DFT results

| compound | system | theory | remark | E$_{ads}$ of the molecule (negative = bound) [eV] |
|---|---|---|---|---|
| bare TiN(100) surface | MoOF4 adsorbed on a full inhibitor layer of butanethiol (bound by BuSH → C4H9S* + ½ H2; 5.6 per nm²), less one molecule per cell,, surface cell area 1.78 nm² | rev-vdW-DF2//r²SCAN+rVV10 | not checked against measurements; it binds more strongly between the inhibitors; the adsorbed precursor is ionized, so this holds only at about one per cell; the reference layer relaxed to a lower form | -0.65 |
| clean tungsten (110) surface | tetraisopropoxohafnium adsorbed on a full inhibitor layer of acetylacetone (enol) (bound by Hacac → C5H7O2* + ½ H2; 2.7 per nm²), less one molecule per cell,, surface cell area 1.48 nm² | rev-vdW-DF2//r²SCAN+rVV10 | not checked against measurements | -0.94 |
| amorphous SiO$_2$ with 4.1×10¹⁴ OH/cm² | bis(ethylcyclopentadienyl)ruthenium adsorbed on a full inhibitor layer of benzotriazole (bound by benzotriazole + OH* → C6H4N3* + H2O; 2.1 per nm²), less one molecule per cell,, surface cell area 1.45 nm² | HSE06-D3(BJ)//r²SCAN+rVV10 | not checked against measurements; a better pose may have been missed; one patch of a glass that a learned potential made; the reference layer relaxed to a lower form; the slab has a lower form | -0.94 |
| a-Si$_3$N$_4$ slab terminated by NH$_2$ (4.3 nm⁻²) and NH (4.3 nm⁻²) | trichloro(propyl)silane adsorbed, surface cell area 1.16 nm² | r²SCAN+rVV10 | not checked against measurements; one patch of a glass that a learned potential made; the slab has a lower form | -0.68 |